When cubic PbTiO3 (Pm-3m) is calculated with DFT (PBEsol) (remark: doubtful), the lowest zone-center optical phonon frequency (negative if imaginary) is -146.9 cm-1.
We ran DFT (PBEsol) on Si₃As₃N (#176) (-1.5% equibiaxial strain in (0001)) and found that its mean atomic volume is 19.9 Å³ per atom.
We ran hybrid DFT (HSE06) on MgS (F-43m) and found that its calculated band gap is 4.56 eV.
We ran DFT (PBEsol) on MnP-type ZrTe (+1% axial strain in the [100] direction) and found that its density of states within about 0.2 eV of the Fermi energy is 0.400 states/eV per atom.